Crystal; Case; Method; Remark; Result
amorphous In-Ga-Zn oxide (In:Ga:Zn = 2:1:2); Zn atom (bonded to 5 O at 1.96 to 2.20 Å), defect-free, quenched sample 7; LAK on r2SCAN geometries; "such values missed their lab check; a learned potential made the glass"; ⁶⁷Zn NQCC (C_Q) 11.0 MHz
Ga-Zn-O in the amorphous phase (Ga:Zn at. ratio 5:1); "Zn atom (bonded to 4 O; 3.73 Å from the defect) at an O vacancy (charge +2; the missing O was bonded to 3 Ga and 1 Zn; nearest metals Ga at 1.9 Å, Ga at 2.3 Å, Zn at 2.5 Å, Ga at 2.8 Å and Ga at 3.0 Å)"; r²SCAN; "such values missed their lab check; a learned potential made the glass; includes a lasting rearrangement of the glass; the sign means little, as η is near 1"; "⁶⁷Zn NQCC (C_Q) 11.0 MHz; asymmetry ηQ of the quadrupole coupling tensor 0.95"
In-Zn-O in the amorphous phase (In:Zn at. ratio 1:5); "Zn atom (bonded to 4 O; 2.61 Å from the defect) at interstitial H (charge -1; as H on metal; nearest metals Zn at 1.6 Å, Zn at 1.6 Å, Zn at 2.6 Å, Zn at 2.7 Å and Zn at 2.9 Å)"; LAK on r2SCAN geometries; "such values missed their lab check; a learned potential made the glass; the structure isn't a minimum in HSE06; usually not the lowest form at this charge; includes a lasting rearrangement of the glass"; ⁶⁷Zn NQCC (C_Q) 19.9 MHz
In-Zn-O in the amorphous phase (In:Zn at. ratio 1:3); Zn atom (bonded to 4 O at 2.01 to 2.11 Å), quenched structure 5, no defects; LAK on r2SCAN geometries; "such values missed their lab check; a learned potential made the glass"; ⁶⁷Zn NQCC (C_Q) -11.6 MHz
In-Zn-O in the amorphous phase (In:Zn at. ratio 1:2); Zn atom (bonded to 4 O at 1.95 to 2.09 Å), quenched structure 3, no defects; r2SCAN with semicore states; "such values missed their lab check; a learned potential made the glass"; ⁶⁷Zn NQCC (C_Q) 23.1 MHz
In-Ga-Zn oxide (amorphous, 1:1:2 metal atomic ratio); "Zn atom (with a share of the trapped electrons; neighbours O at 1.95, 2.00 and 2.13 Å; nearest metal Zn at 2.49 Å; 1.78 Å from the defect) at an O vacancy (charge 0; the missing O was bonded to 1 In, 1 Ga and 2 Zn; nearest metals Zn at 1.8 Å, In at 1.9 Å, Zn at 1.9 Å, Ga at 2.5 Å and Zn at 3.4 Å)"; r²SCAN; "such values missed their lab check; a learned potential made the glass"; "⁶⁷Zn NQCC (C_Q) 18.6 MHz; asymmetry ηQ of the quadrupole coupling tensor 0.25"
In-Ga-Zn oxide (amorphous, 1:1:4 metal atomic ratio); "Zn atom (bonded to 4 O; 3.37 Å from the defect) at an O vacancy (charge 0; the missing O was bonded to 3 Zn; nearest metals Zn at 1.6 Å, Zn at 1.7 Å, Zn at 2.1 Å, Zn at 3.0 Å and Zn at 3.0 Å)"; LAK on r2SCAN geometries; "such values missed their lab check; a learned potential made the glass"; ⁶⁷Zn NQCC (C_Q) -16.3 MHz
In-Ga-Zn oxide (amorphous, 1:3:6 metal atomic ratio); "Zn atom (bonded to 4 O; 3.66 Å from the defect) at an O vacancy (charge +2; the missing O was bonded to 1 Ga and 3 Zn; nearest metals Zn at 2.0 Å, Zn at 2.1 Å, Zn at 2.1 Å, Ga at 2.5 Å and Zn at 3.2 Å)"; HSE06 on r2SCAN geometries; "such values missed their lab check; a learned potential made the glass"; ⁶⁷Zn NQCC (C_Q) 23.6 MHz